ordered In0.8Al0.2P0.2As0.8 (Imm2, #44), pressure: 4.5 GPa; r²SCAN; lowest q = 0 optical phonon frequency ν_opt (minus sign if imaginary): 42.28 1/cm